First-principles data

Task: estimate the r2SCAN meta-GGA result for N2PrTi [Pmmn].
Answer: ΔHf -1.68 eV/atom

Q: What does HSE06 hybrid DFT give for GeInLi2NO3 [Pmn2_1]?
A: The ΔHf is -1.44 eV/atom.

Task: estimate the r2SCAN meta-GGA result for BIrNa3 [P1].
Answer: ΔHf -0.09 eV/atom

Q: What does r2SCAN meta-GGA give for hexagonal H3NdO3?
A: The ΔHf is -2.08 eV/atom.
When it is measured, the formation enthalpy is -1413 kJ/mol, or -2.092 eV/atom (hexagonal, 298 K).

Task: estimate the r2SCAN meta-GGA result for HfSe [P-6m2].
Answer: ΔHf -1.35 eV/atom

Task: estimate the r2SCAN meta-GGA result for O8Pt2SnZn2 [Pnnm].
Answer: ΔHf -1.21 eV/atom

Task: estimate the r2SCAN meta-GGA result for C3Cr4N [P-6m2].
Answer: ΔHf -0.11 eV/atom

Task: estimate the r2SCANh result for Li2O6TiW [R3].
Answer: ΔHf -2.67 eV/atom

Q: What does r2SCAN meta-GGA give for Al5Mg2Rh3 [R-3m]?
A: The ΔHf is -0.66 eV/atom.

Task: estimate the DFT (PBEsol) result for Bi5Pd3Te [P3m1].
Answer: ΔHf -0.28 eV/atom

Task: estimate the r2SCAN+rVV10 result for BaCdS4Si [Ama2].
Answer: ΔHf -1.36 eV/atom

Q: What does r2SCAN+rVV10 give for CdZnInSbTe2 [Cc]?
A: The ΔHf is -0.38 eV/atom.

Task: estimate the r2SCAN+rVV10 result for P2S3Se3Sn [R3].
Answer: ΔHf -0.30 eV/atom

Q: What does HSE06 hybrid DFT give for As4GeSiZn2 [P222_1]?
A: The ΔHf is -0.25 eV/atom.

Q: What does DFT (PBEsol) give for ordered Mg0.25Zn0.75 [Pm-3m]?
A: The ΔHf is -0.03 eV/atom.

Q: What does r2SCAN meta-GGA give for AlB2Fe5 [I4/mcm]?
A: The ΔHf is -0.16 eV/atom.

Task: estimate the r2SCAN+rVV10 result for Al2GaZn [R3m].
Answer: ΔHf 0.04 eV/atom

Task: estimate the r2SCAN+rVV10 result for F6N2O2Ti [P-3m1].
Answer: ΔHf -1.96 eV/atom

Task: estimate the r2SCAN+rVV10 result for NZr [P6_3/mmc].
Answer: ΔHf -1.98 eV/atom
Measurements on NZr (Fm-3m) find a formation enthalpy of -87 kcal/mol (298 K).

Q: What does r2SCAN meta-GGA give for Al2CuNi [Fm-3m]?
A: The ΔHf is -0.47 eV/atom.

Q: What does r2SCAN+rVV10 give for AsBr2Re4S8 [P-1]?
A: The ΔHf is -0.60 eV/atom.

Q: What does r2SCAN+rVV10 give for HfNbONS2 [P21]?
A: The ΔHf is -1.96 eV/atom.

Q: What does r2SCAN meta-GGA give for In5O12Sc3 [R-3]?
A: The ΔHf is -2.58 eV/atom.

Q: What does r2SCAN+U give for BeFeO4Si [R-3]?
A: The ΔHf is -2.62 eV/atom.